hydroxylated monoclinic HfO2(-111) surface with terminal and bridging OH densities of 2.3 and 2.3 nm⁻², respectively, reaction O-H* + Cu(hfac)(vtms) → O-Cu(vtms)* + Hhfac (first ligand exchange; vtms = vinyltrimethylsilane), slab model with a 1.31 nm² lateral cell / RPBE//r2SCAN+rVV10 (remark: r2SCAN+rVV10 missed its lab check on barriers; a higher saddle may lie on the way; a lower path may exist; other bonds change too) / activation barrier (from the adsorbed state) 1.43 eV
bilayer of α-In2Se3-type In2Te3 (fourfold side down) in AbBcA CbBaC stacking, stacking listed bottom to top, anions in uppercase / HSE06-D3(BJ) on r2SCAN+rVV10 geometries (remark: not checked against measurements; a layer's own planes slip at some shifts, so it may keep its form only by symmetry; sensitive to the layer spacing, which this method didn't relax) / energy relative to AbBcA BaAcB stacking -4.90 meV per unit cell
α-Al2O3, C_{O}, neutral defect with 2 unpaired electrons, concentration 1 × 10²⁰ cm⁻³ / r2SCAN + T-matrix and Boltzmann transport (remark: this method missed its lab check; leaves out scattering by the defect's spin or reorientation) / mean phonon-defect scattering rate from the mass change alone (2 THz) 0.0015 ns⁻¹ / mean phonon-defect scattering rate from the mass change alone (3 THz) 0.0073 ns⁻¹ / mean phonon-defect scattering rate from the mass change alone (4 THz) 0.023 ns⁻¹ / mean phonon-defect scattering rate from the mass change alone (6 THz) 0.11 ns⁻¹ / mean phonon-defect scattering rate from the mass change alone (8 THz) 0.27 ns⁻¹ / mean phonon-defect scattering rate from the mass change alone (12 THz) 5.4 ns⁻¹
gaseous V(NtBu)Cl3, name: (tert-butylimido)trichlorovanadium / B2GP-PLYP-D3(BJ)//ωB97X-D3(BJ) (remark: not checked against measurements; the double hybrid and the other functionals disagree; spin-contaminated) / vertical ionization energy 11.25 eV / adiabatic electron affinity 1.51 eV / anion vertical detachment energy 1.89 eV
reaction Mo(CH2CHCH2)Cp(CO)2* → Mo(CH2CHCH2)(CO)2* + (Cp)* on Mo(321) precovered with 10.8 O per nm², slab area 1.67 × 10⁻¹⁴ cm² per cell / rev-vdW-DF2 (remark: this method missed its lab check on clean surfaces' barriers; an adsorbed state may be short-lived; it may split as it lands; the barrier may be far too high, as the path may not begin at the reactant's lowest pose; the layer rearranges into a higher form than its reference, and a lower one may exist; the path may rise further; only an estimate, as no saddle converged) / activation barrier from the adsorbed reactant 1.06 eV
gaseous PtOCl2, name: dichlorooxoplatinum / G0W0@ωB97X-D3(BJ)//ωB97X-D3(BJ) (remark: not checked against measurements; a ground state's spin is unsure) / binding energy of occupied level 19 (counted from the highest, with levels of like energy grouped) 15.7 eV / binding energy of occupied level 20 (counted from the highest, with levels of like energy grouped) 16.3 eV / binding energy of occupied level 21 (counted from the highest, with levels of like energy grouped) 16.8 eV / binding energy of occupied level 22 (counted from the highest, with levels of like energy grouped) 17.2 eV / binding energy of occupied level 23 (counted from the highest, with levels of like energy grouped) 17.3 eV / binding energy of occupied level 24 (counted from the highest, with levels of like energy grouped) 25.2 eV
reaction Ti(N(CH3)2)Cl* → TiCl* + N(CH3)2* on Si/Ti-terminated Ti5Si3(0001) / rev-vdW-DF2 (remark: this method missed its lab check; the program warned about an electronic state) / activation barrier from the adsorbed reactant 0.53 eV
wurtzite ZnO, nearest-neighbor Na_{Zn}–Si_{Zn} pair, C1-symmetric defect with net charge +1 / r²SCAN / mean distance from Si to 4 O neighbours (for the defect's Si) 1.658 Å / net spin moment 0 μB